Computed values

the reaction Ru(tmm)* + O* → Ru(CH2C(CH)CH2)* + OH* on Ru(10-11) (tmm: trimethylenemethane) was studied in harmonic transition-state theory on optB88-vdW//rev-vdW-DF2 (remark: the same calculation in rev-vdW-DF2 missed its lab check on barriers), where its 200 °C forward rate constant per site at unit coverages, log10(k/s⁻¹) equals -0.9, its 300 °C forward rate constant per site at unit coverages, log10(k/s⁻¹) equals 1.5, its 400 °C forward rate constant per site at unit coverages, log10(k/s⁻¹) equals 3.2 and its log10 of the site-normalized backward rate constant in s⁻¹ at unit coverages, 300 °C equals 4.5. Within harmonic transition-state theory on RPBE//rev-vdW-DF2, the decomposition of surface-bound CH3CHCH2 to surface-bound CH2CHCH2 and hydrogen adatom on Mo(110) is found to have a log10(k1/s⁻¹), forward step, T = 200 °C of 9.3, a log10(k1/s⁻¹), forward step, T = 300 °C of 10.0, a log10(k1/s⁻¹), forward step, T = 400 °C of 10.4, a log10 of the site-normalized backward rate constant in s⁻¹ at unit coverages, 300 °C of 5.3 and a reactive sticking coefficient at 300 °C (log10) of -1.4.